α-cristobalite SiO2(101) with 4.9 single silanols per nm², band of the antisymmetric deformation of CH3 bonded to Si (6 modes per cell) at the reacting site before the step O-SiMe3* + SiCl4 → O-SiCl3* + SiMe3Cl (earlier: SiMe3(NMe2) binds at O-H and loses NMe2 as HNMe2), 1.6 nm² cell | HSE06-D3(BJ) (remark: not checked against measurements) | IIR per cell (E ⊥ surface): 10 km/mol
β-Si3N4(0001) with NH2 and NH coverages of 6.0 and 6.0 nm⁻², band of the C-C stretch of CH bonded to two C (mixed with the Si-C stretch of C bonded to two C and Si; bend of CH bonded to two C; the 3rd highest in wavenumber of 3 such; one mode per cell) at the reacting site after the step N-H* + SiPh(OMe)3 → N-SiPh(OMe)2* + MeOH, cell area 1.5 nm² | DFT-PBEsol (remark: not checked against measurements; the product may have lower forms; rough, from few k-points) | per-cell infrared absorption intensity summed over x and y in the surface plane: 41 km/mol
otherwise hydrogen-covered silicon (110) face, band of the Ge-Cl stretch of Cl bonded to Ge (one mode per cell) at the reacting site after the step SiHCl3(g) → SiHCl2* + Cl* (at two bonded surface atoms (bare Ge and bare Ge)), cell area 1.3 nm² | DFT-PBEsol (remark: not checked against measurements; the product may have lower forms; rough, from few k-points) | per-cell infrared absorption intensity summed over x and y in the surface plane: 47 km/mol
bare Mo(110), band of the twist of NH2 bonded to Mo and N (mixed with the rock of NH2 bonded to Mo and N; one mode per cell) at the reacting site after the step N2H4 → NHNH2* + H* (N2H4 dissociates at a bond to H), 1.1 nm² cell | DFT-PBEsol (remark: not checked against measurements; the product may have lower forms) | IIR per cell (E ⊥ surface): 0.1 km/mol
bare (0001) surface of α-Al2O3, band of the antisymmetric Si-C stretch of CH3 bonded to Si (mixed with the rock of CH3 bonded to Si; one mode per cell) at the reacting site after the step SiMe3Cl → SiMe3* + Cl*, cell area 1.4 nm² | r²SCAN+rVV10 (remark: not checked against measurements; other bonds also changed, which the equation doesn't show; the product may have lower forms) | IIR per cell (E ⊥ surface): 0.1 km/mol
a-InGaZnO4 with 6.9 surface OH sites per nm², band of the Si-O stretch of O bonded to Ga and Si (mixed with the Ga-O stretch of O bonded to Ga and Si; one mode per cell) at the reacting site before the step O-H* + O-SiH3* → (O)2SiH2* + H2 (earlier: SiH3(NiPr2) binds at O-H and loses NiPr2 as HNiPr2), cell area 1.2 nm² | DFT-PBEsol (remark: not checked against measurements; one small patch, and a learned potential made the glass) | IIR per cell (E ⊥ surface): 19 km/mol
Ru(0001), with a quarter layer of O in hcp hollows (2×2), band of the antisymmetric C-H stretch of CH3 bonded to C (the higher in wavenumber of 2 such; one mode per cell) at the reacting site after the step ZnEt2 → ZnEt* + Et*, 1.0 nm² cell | DFT-PBEsol (remark: not checked against measurements; the product may have lower forms) | IIR per cell (E ⊥ surface): 0.0 km/mol